RPBE run on Cl substitution for Si at the (114)[11̄0] symmetric tilt GB in C11b-type WSi₂, solute concentration at the boundary of 1 atom/0.82 nm² (remark: not checked against measurements) finished: lowest segregation energy, referenced to a substitutional site in bulk WSi₂ (negative values favour segregation) = -1.75 eV
r2SCAN run on near-interface hydrogen interstitial in SiO₂/Si(001) model 2, d = 0.1 Å into Si from interface 2, 2-fold Si coordination for q = +1, 1-fold for q = -1 (remark: one site in one model; includes a wider rearrangement of the stack; the same calculation in HSE06 missed its lab check) finished: defect effective U parameter centered on charge state 0 = 0.26 eV
r2SCAN run on interstitial O in non-crystalline Ga-Zn oxide of metal ratio Ga:Zn = 1:5, site that at defect charge 0 hosts a peroxo group, with three O–Zn bonds of 2.03, 2.04 and 2.06 Å from one O and two of 1.93 and 2.10 Å from the other (remark: a learned potential made the glass; not checked against measurements, and a related check on crystals missed; a single hole may be bound too weakly; one site in one model) finished: effective electron correlation energy (U) = 0.14 eV
r2SCAN+rVV10 run on H₂S on GaN(101̄0) where each outermost Ga holds one NH₂ and each outermost N holds one H, molecularly adsorbed at 1.01 per nm² (remark: not checked against measurements) finished: adsorption energy (negative if bound) = -0.41 eV
r2SCAN+rVV10 run on (110) surface of rock salt (Fm-3m) MgO, with water at a chemical potential of -1.0 eV from a free molecule's energy at 0 K, lowest termination found (remark: not checked against measurements) finished: water coverage = 10.1 H2O per nm²
optB88-vdW//rev-vdW-DF2 run on surface reaction CHCHCHC_ads → CHCHCH_ads + C_ads on Si-terminated MoSi₂(112) in the tetragonal phase (remark: the same calculation in rev-vdW-DF2 missed its lab check) finished: activation energy from the adsorbed reactant = 1.92 eV
harmonic transition-state theory on RPBE//rev-vdW-DF2 run on Al(CH₃)₃Cl* → Al(CH₃)₂Cl* + CH₃* on Cu(111) finished: log10(kf/s⁻¹) at 200 °C = 9.9, log10(kf/s⁻¹) at 300 °C = 10.3, log10(kf/s⁻¹) at 400 °C = 10.6, log10(k_rev/s⁻¹) at 300 °C, per site at unit coverages = 10.4
LAK on r2SCAN geometries run on amorphous InGaZnO_x (In/Ga/Zn molar ratio 3/2/1), O atom (neighbours In at 2.06 Å (which has 4 O), In at 2.15 Å (4 O), In at 2.24 Å (6 O); 3.65 Å from the defect) at an O vacancy holding one H (charge 0; as H on metal; the missing O was bonded to 1 In, 2 Ga and 1 Zn; nearest metals In at 1.8 Å, Ga at 2.0 Å, Zn at 2.2 Å, Ga at 2.5 Å and Ga at 3.5 Å) (remark: not checked against measurements; a learned potential made the glass; it may ionize in a larger cell; this form is never the stable one in HSE06) finished: ¹⁷O isotropic hyperfine coupling constant = -46.6 MHz, ¹⁷O hyperfine coupling Axx (smallest-magnitude principal value) = -36.5 MHz, intermediate-magnitude principal value of the ¹⁷O hyperfine tensor = -36.9 MHz, largest-magnitude principal value of the ¹⁷O hyperfine tensor = -66.4 MHz